DFT results

* Co2Fe5Pd (space group Imm2): r2SCAN DOS within ~0.2 eV of E$_{F}$ 1.097 states/eV per atom, degree of spin polarisation around E$_{F}$ -78.17 %, maximum spin magnetic moment on a single atom 2.974 μB
* MoRe$_{2}$Te$_{6}$ (space group No. 187): r2SCAN+rVV10 DOS within ~0.2 eV of E$_{F}$ 0.597 states/eV per atom
* La2MnCo3As4 (space group P-4m2): PBEsol DOS within ~0.2 eV of E$_{F}$ 0.668 states/eV per atom, degree of spin polarisation around E$_{F}$ 13.62 %, maximum spin magnetic moment on a single atom 2.931 μB
* CoFe$_{2}$ (space group No. 164): vdW-DF2 DOS within ~0.2 eV of E$_{F}$ 0.599 states/eV per atom, average Fermi velocity 4.338 10⁵ m/s, degree of spin polarisation around E$_{F}$ -51.67 %, maximum spin magnetic moment on a single atom 2.545 μB
* ZrMoTiS$_{3}$Se$_{3}$ (space group No. 146): vdW-DF-C09 DOS within ~0.2 eV of E$_{F}$ 0.616 states/eV per atom, degree of spin polarisation around E$_{F}$ 17.66 %, maximum spin magnetic moment on a single atom 0.795 μB
* Sc$_{5}$P$_{4}$S (space group No. 139), at 6 gigapascals: EV93 DOS within ~0.2 eV of E$_{F}$ 0.193 states/eV per atom
* Cu$_{2}$NiCo$_{3}$ (space group No. 99): LDA DOS within ~0.2 eV of E$_{F}$ 1.061 states/eV per atom, degree of spin polarisation around E$_{F}$ -66.19 %, maximum spin magnetic moment on a single atom 1.585 μB
* Mo$_{2}$NbTa (space group No. 47), ε$_{biax}$ = -1% in the (010) plane: PBEsol DOS within ~0.2 eV of E$_{F}$ 0.639 states/eV per atom, average Fermi velocity 7.096 10⁵ m/s, strain energy 3.251 meV/atom, mean in-plane stress (negative in compression) -3.442 GPa
* Al$_{3}$AgTi (space group No. 156): OFR2 DOS within ~0.2 eV of E$_{F}$ 0.617 states/eV per atom
* CsCl-type CoSi, +1.6% strain along the [001] axis, no transverse cell relaxation: PBEsol DOS within ~0.2 eV of E$_{F}$ 0.876 states/eV per atom, average Fermi velocity 2.536 10⁵ m/s, degree of spin polarisation around E$_{F}$ -53.75 %, maximum spin magnetic moment on a single atom 0.492 μB, strain energy 0.948 meV/atom, stress along the uniaxial loading direction (positive for tension) 2.712 GPa
* AlV$_{2}$N (space group No. 194), in the Ti$_{2}$AlN lattice: r2SCAN DOS within ~0.2 eV of E$_{F}$ 0.804 states/eV per atom
* AlY (space group Pm-3m): LDA DOS within ~0.2 eV of E$_{F}$ 0.362 states/eV per atom, average Fermi velocity 5.337 10⁵ m/s
* FeMo$_{2}$B$_{2}$ (space group No. 127): r2SCAN+rVV10 DOS within ~0.2 eV of E$_{F}$ 0.469 states/eV per atom, degree of spin polarisation around E$_{F}$ 6.27 %, maximum spin magnetic moment on a single atom 2.211 μB
* Hf$_{5}$C$_{4}$N (space group No. 71): HISS DOS within ~0.2 eV of E$_{F}$ 0.103 states/eV per atom
* Co2BiSbO6 (space group R-3): PBEsol DOS within ~0.2 eV of E$_{F}$ 0.762 states/eV per atom, degree of spin polarisation around E$_{F}$ -99.98 %, maximum spin magnetic moment on a single atom 2.519 μB
* Y2GeC (space group P63/mmc): HSE06 DOS within ~0.2 eV of E$_{F}$ 0.164 states/eV per atom, VRH shear modulus G 61.19 GPa, E$_{Hill}$ 149.3 GPa, elastic modulus C$_{11}$ 168.2 GPa, elastic modulus C$_{12}$ 55.75 GPa, elastic modulus C$_{13}$ 38.49 GPa